{"compound": "non-crystalline InGaZnO4 formed by cooling at 3 kelvin per picosecond", "system": "Zn atom (with a share of the trapped electrons; neighbours O at 1.96, 2.21 and 2.31 Å; nearest metal Zn at 2.53 Å; 1.57 Å from the defect) at an O vacancy holding one H (charge -1; as H on metal; the missing O was bonded to 2 Ga and 2 Zn; nearest metals Zn at 1.3 Å, Zn at 1.6 Å, Ga at 2.3 Å, In at 2.8 Å and Ga at 3.2 Å)", "method": "HSE06 on r²SCAN geometries", "remark": "such values missed their lab check; a learned potential made the glass; it may ionize in a larger cell; metals trap two of the electrons, and in HSE06 such forms are almost never as stable as charge +1", "quadrupole coupling C_Q of ⁶⁷Zn [MHz]": -30.8, "field-gradient asymmetry η": 0.19}